Calculated properties

formula & symmetry & theory & ΔH$_f$ [eV atom⁻¹] \\
\hline
Ti2In3 & Fdd2 & PET-OMat-S (machine-learned potential) & -0.05 \\